{"formula": "Zr3I2Br4", "sg": "No. 8", "xc": "r2SCAN", "hole effective mass in the heaviest direction [m₀]": 21.33, "VB1–VB2 splitting at the VBM [eV]": 0.03, "closest approach in energy of the next band to the lowest conduction band in the vicinity of the CBM [eV]": 0.13, "minimum splitting between the top two valence bands near the VBM [eV]": 0.00, "mean m* of the heavier charge carrier (r²SCAN) [m₀]": 0.70, "r2SCAN contrast between electron and hole directions": 17.6}
{"formula": "Ag2SrSiS4", "sg": "No. 121", "xc": "r2SCAN", "hole effective mass in the heaviest direction [m₀]": 0.841, "VB1–VB2 splitting at the VBM [eV]": 1.68}